Task: estimate the r2SCAN+U result for VSiF₆ in R3̄ (remark: the magnetic order is undecided).
Answer: maximum on-site magnetic moment 2.31 Bohr magnetons, volume magnetization μ_0M 0.38 T and energy of the lowest non-ferromagnetic order relative to the ferromagnetic state 0.1 meV per magnetic atom

Q: What does r2SCAN+rVV10 give for Zn₂GeTe₄ in I4̄2m?
A: The V/N is 30 Å3/atom.

Task: estimate the GGA-PBE result for SrRu₄Rh₂As₄ in Amm2.
Answer: ΔE_f -0.4 eV atom⁻¹

Q: What does r2SCAN+rVV10 give for RbCuF₄ in Cmcm?
A: The theoretical E_gap is 1.3 eV.

Task: estimate the HSE result for Cs3AuPb5 in P63/mmc.
Answer: theoretical E_gap 1.2 eV

Q: What does r2SCAN+rVV10 give for MnAsO₄·H₂O in C2/c?
A: The mass per unit volume is 3.74 g/cm^3, the energy relative to competing phases is -14 meV/atom and the E_coh per atom is 4.34 eV atom⁻¹.

Q: What does r2SCAN+U give for MnVF₆ in P1̄?
A: The mass per unit volume is 3.44 g/cm^3.

Q: What does HSE give for CaMg₃Te₄ in Pmn2₁?
A: The V/N is 36 Å3/atom.

Q: What does HSE give for SD-Li₂PO₂N?
A: The theoretical smallest valence-to-conduction band separation at the same k-point is 7.60 eV.

Q: What does r2SCAN+U give for LuFeO₂(OH)₂ in Cc?
A: The maximum on-site magnetic moment is 3.93 Bohr magnetons, the volume magnetization μ_0M is 0.00 T and the energy of the lowest non-ferromagnetic order relative to the ferromagnetic state is -86 meV per magnetic atom.

Task: estimate the r2SCAN+rVV10 result for NbSiSb in P4/nmm.
Answer: net spin moment 0.0 Bohr magnetons per atom

Task: estimate the r²SCAN result for K₄FeTe₃O₁₂ in R3m.
Answer: ΔE_f -1.4 eV atom⁻¹

Q: What does r2SCAN+rVV10 give for Be₂As₂O₇ in R3̄?
A: The ΔE_f is -1.8 eV atom⁻¹.

Task: estimate the r²SCAN result for LiCr₂O₄ in Imma.
Answer: theoretical E_gap 0.0 eV

Q: What does r2SCAN+U give for Ni₂Co₂O₅ in C2/m?
A: The theoretical E_gap is 0.8 eV.

Q: What does r2SCAN+rVV10 give for TlAgZn₃Te₅ in P1?
A: The ΔE_f is -0.4 eV atom⁻¹.

Q: What does GGA-PBE give for FeNiAs in P4/nmm?
A: The theoretical E_gap is 0.0 eV.

Task: estimate the r²SCAN result for LiCaYF₆ in P3̄.
Answer: ΔE_f -4.1 eV atom⁻¹

Task: estimate the HSE result for YbLu₂F₈ in Cm.
Answer: V/N 13 Å3/atom

Q: What does HSE give for GaOBr in Pca2₁?
A: The theoretical E_gap is 3.3 eV.

Task: estimate the r²SCAN result for PbAlB2O5F in Cm.
Answer: mass per unit volume 4.97 g/cm^3 and E_coh per atom 6.02 eV atom⁻¹

Q: What does r2SCAN+rVV10 give for Cs₂LiYBi₂ in Ibam?
A: The mass per unit volume is 5.29 g/cm^3, the energy relative to competing phases is -15 meV/atom and the E_coh per atom is 2.88 eV atom⁻¹.

Task: estimate the r²SCAN result for Ba₃Tm₄O₉ in R3 (species: CO2 H2O).
Answer: energy released on CO₂ uptake 2.72 eV per molecule, relative mass taken up as CO₂ in the first step 3.6 %, energy released on H₂O uptake 1.57 eV per molecule and relative mass taken up as H₂O in the first step 1.5 %

Task: estimate the r2SCAN+rVV10 result for K₂BaCrCl₆ in P1̄.
Answer: net spin moment 0.0 Bohr magnetons per atom